formula, space group, theory, remark, ω_max(Γ) [cm-1]
Ba6O8Zr, No. 225, r²SCAN, without LO-TO splitting, 544
BiO12P4, No. 15, r²SCAN, without LO-TO splitting, 1192
BaCu2HfS4, No. 23, r²SCAN, without LO-TO splitting, 364
Cl3Nd3O6U, No. 176, r²SCAN, without LO-TO splitting, 713
PtSeS, P3m1, r²SCAN+rVV10, without LO-TO splitting, 317
CN3Ti4, No. 221, r²SCAN, without LO-TO splitting, 618
Ba2Co2O6Sr, No. 166, r²SCAN+U, has imaginary modes; without LO-TO splitting, 755
Ca2RuO4 (dicalcium ruthenate), No. 61, PBEsol+U, without LO-TO splitting, 678